Computed values

Formula  Symmetry  Case  Theory  Remark  Result  expt.
MnAl  Pm-3m  -  DFT (PBEsol)  -  volume 12 Å³ per atom  -
Ga₃Al₅N₈  Pm, No. 6  -  DFT (PBE)  -  calculated band gap 3.2 eV  -
CuZn₅O₆  Cm, No. 8  -  DFT (PBE)  -  density 5.491 g/cm³; mean distance to the nearest neighbour 1.986 Å; lattice constant a 12.02 Å; lattice constant b 3.265 Å; lattice constant c 7.759 Å; β of the conventional cell 105.0 °  -
TaNbP₂  C2, No. 5  -  PET-OMat-S (machine-learned potential)  -  bulk modulus 197 GPa  -
Sn₂Ge₃SiN₈  C2, No. 5  +3.6% biaxial strain in the (001) plane  PBE+D3  doubtful  hole mass (harmonic mean over directions) 1.560 m_e  -
rutile-type zinc fluoride  -  +1.5% uniaxial strain along [001]  DFT (PBE)  without LO-TO splitting  highest zone-center phonon 484 cm⁻¹  unstrained ZnF2 (rutile, P42/mnm): highest zone-centre phonon 522 cm⁻¹ (B2g Raman)
InGa₂P₃  R3, No. 146  -  DFT (PBEsol)  -  hole mass (harmonic mean over directions) 0.221 m_e  -
scandium niobate  P2₁, No. 4  -  MACE-MPA-0 (machine-learned potential)  -  bulk modulus 192 GPa  -
NaYVO₄  I4mm, No. 107  -  DFT (PBE)  -  calculated band gap 0.0 eV  -
MgHgO2  P3m1  -  DFT (PBE)  -  density 7.112 g/cm³; mean distance to the nearest neighbour 2.054 Å; lattice constant a 3.424 Å; lattice constant c 5.907 Å; mean distance from the Hg site to its 4 nearest neighbours 2.279 Å  -
Hf₂VTiO₈  Pmm2, No. 25  -  r2SCAN meta-GGA  doubtful: it includes the strain energy of another functional's geometry  formation energy -3.2 eV per atom  -
In₂NP  Pmc2₁, No. 26  -2% uniaxial strain along [100]  PBE+D3(BJ)  -  calculated band gap 0.0 eV  -
TiSnS4  -  sheet, -3% biaxial strain in its plane  revPBE  -  density of states within about 0.2 eV of the Fermi level 0.134 states/eV per atom  -
KScHf2O6  I-42m  -  r2SCAN meta-GGA  -  volume 13 Å³ per atom  -
TaVO₄  Cmmm, No. 65  -  DFT (PBEsol)  -  density of states within about 0.2 eV of the Fermi level 0.551 states/eV per atom; spin polarisation near the Fermi level 88.32 %; largest spin moment on one atom 1.672 μB  -
Sb₃InO₄S₂  Amm2, No. 38  at 8 GPa  PET-OMat-S (machine-learned potential)  -  volume 15 Å³ per atom  -
ScGaN₂  P3m1, No. 156  -  DFT-LDA  -  mean electronic relative permittivity 6.605  -
ZrSiO4  P4/nbm  -  DFT (PBEsol)  doubtful  electron effective mass 1.93 electron masses  -
clausthalite (lead selenide)  -  +1.6% biaxial strain in the (001) plane  PW91  -  electron effective mass 0.14 electron masses  unstrained PbSe (Fm-3m): electron mass 0.3 m_e (density-of-states)
1T-chromium diselenide  -  -  DFT-LDA  -  density of states within about 0.2 eV of the Fermi level 0.620 states/eV per atom; mean Fermi velocity 3.410 10⁵ m/s; spin polarisation near the Fermi level 75.18 %; largest spin moment on one atom 2.283 μB  -
MgPbO₂  -  2D form, -3% biaxial strain in its plane  PBE+D3  -  energy relative to the unstrained cell 20.48 meV/atom; mean in-plane stress, positive in tension -2.945 N/m  -
PbGe₂Te₃  P-3m1, No. 164  -0.5% biaxial strain in the (0001) plane  DFT (PBE)  -  volume 29 Å³ per atom  -
SnGe2O6  C2  +1% biaxial strain in the (010) plane  DFT (PBEsol)  doubtful  shortest distance from O to its first shell of neighbours 1.762 Å  -
Zn₃STe₂  Cm, No. 8  -1.5% biaxial strain in the (010) plane  DFT (PBE)  -  lattice constant a 7.144 Å; lattice constant b 12.71 Å; lattice constant c 7.144 Å; density 5.246 g/cm³; mean distance to the nearest neighbour 2.469 Å; shortest distance from Te to its first shell of neighbours 2.571 Å  -
B₂NP  P-6m2, No. 187  -  BLYP+D3(BJ)  -  hole mass (harmonic mean over directions) 0.128 m_e  -
W₃MoSe₄Te₄  Pmm2, No. 25  -  PET-OMat-S+D3(BJ) (machine-learned potential)  -  volume 22 Å³ per atom  -
VCuBr2F  P2/m  -  HSE03  -  calculated band gap 2.4 eV  -
Al₃Se₂S  -  2D form  r2SCAN+D3(BJ)  doubtful  hole mass (harmonic mean over directions) 2.988 m_e  -
CsCl-type ScCu  -  -  DFT-LDA  -  density of states within about 0.2 eV of the Fermi level 0.713 states/eV per atom; mean Fermi velocity 4.629 10⁵ m/s  -
GeSb2Se4  R-3m  -  DFT-LDA  -  lowest optical phonon at the zone centre (negative if imaginary) 38.82 cm⁻¹  -
HfMoN₂  P-3m1, No. 164  +2% biaxial strain in the (0001) plane, other dimensions held  DFT-LDA  -  density of states within about 0.2 eV of the Fermi level 0.302 states/eV per atom; mean Fermi velocity 3.763 10⁵ m/s; mean in-plane stress, positive in tension 12.91 GPa  -
AlAg  R-3m, No. 166  -  DFT-LDA  -  density of states within about 0.2 eV of the Fermi level 0.323 states/eV per atom; mean Fermi velocity 10.10 10⁵ m/s  -